Computed values

a shorted capacitor of polar (Pca21) ZrO2 (111) between Ru(0001) electrodes, 6 cation planes thick, hcp Ru strained to fit the film, abrupt single-domain model, polarization counted from cubic fluorite, with 1/2 F added for each outermost cation at its top interface, polarized toward the top interface, at the interface that the polarization points toward by r2SCAN+rVV10 (remark: not checked against measurements; the film became distorted at an interface; the film reconstructed here) → largest outward offset of the film's O from its terminal cation layer 0.98 Å
zero-bias junction of FE Hf0.5Zr0.5O2(001) (Pca2_1) with Ti-terminated TiN(111) on both sides, 8 cation planes thick, ordered alloy, rock-salt TiN strained to fit the film, abrupt single-domain model, polarization counted from cubic fluorite, with 1/2 H added for each outermost cation at its top interface, polarized toward the top interface, at the interface that the polarization points toward by r2SCAN+rVV10 (remark: not checked against measurements) → largest outward offset of the film's O from its terminal cation layer 1.25 Å